Computed values

At the PET-MAD-S 1.6 (machine-learned potential) level, trigonal Ga₃AlAs₂Sb₂ in #156 shows a heat of formation of -0.33 eV atom⁻¹.
At the PBE+D3(BJ) level, trigonal InGa₃Te₂Se₂ in #156 shows a heat of formation of -0.37 eV atom⁻¹.
At the PBEsol level, cubic Mo₄GaTe₈ in #216 (remark: doubtful: it includes the strain energy of another functional's geometry) shows a heat of formation of -0.24 eV atom⁻¹.
At the PBE level, Ni2Ga in P63/mmc (remark: doubtful: it includes the strain energy of another functional's geometry) shows a heat of formation of -0.29 eV atom⁻¹.
According to PBE, orthorhombic IrPdSi₂ in #31 has a heat of formation of -0.64 eV atom⁻¹.
According to PBEsol, tetragonal Ga₂NP in #115 has a heat of formation of -0.27 eV atom⁻¹.
According to PBEsol, Sc2Fe17C3 in R-3m has a heat of formation of -0.09 eV atom⁻¹.
At the r2SCAN level, trigonal InAl₂BP₄ in #156 shows a heat of formation of -0.30 eV atom⁻¹.
At the PET-OMat-S (machine-learned potential) level, orthorhombic Ca₂NiH₄ in #65 shows a heat of formation of -0.41 eV atom⁻¹.
According to PBE, trigonal Al₂NP in #156 has a heat of formation of -0.68 eV atom⁻¹.
As measured, VC (Fm-3m) has a formation enthalpy of -100.83 kJ/mol, or -0.52254 eV/atom (298 K). According to PBE, rocksalt vanadium(IV) carbide has a heat of formation of -0.46 eV atom⁻¹.
According to SevenNet-l3i5 (machine-learned potential), orthorhombic PtAuGe₂ in #58 has a heat of formation of -0.23 eV atom⁻¹.
According to r2SCAN, tetragonal Pb₂HgSn₂Te₅ in #99 has a heat of formation of -0.15 eV atom⁻¹.
At the PET-MAD-S 1.6 (machine-learned potential) level, tetragonal AlInN₂ in #123 shows a heat of formation of -0.44 eV atom⁻¹.
At the rSCAN level, monoclinic LuSbP in #5 (remark: doubtful: it includes the strain energy of another functional's geometry) shows a heat of formation of -0.81 eV atom⁻¹.
According to SCAN, rhombohedral NbGe₂Sb in #160 (remark: doubtful: it includes the strain energy of another functional's geometry) has a heat of formation of 0.09 eV atom⁻¹.